Calculated properties

Task: estimate the PBEsol result for Ga4BAs3Sb2 (R3m).
Answer: elastic constant C44 33.98 GPa, Poisson's ratio (Hill average) 0.270, Vickers hardness (empirical estimate) 5.332 GPa, longitudinal speed of sound in a polycrystal 4.535 km/s, transverse speed of sound in a polycrystal 2.545 km/s and elastic Debye temperature 296.1 K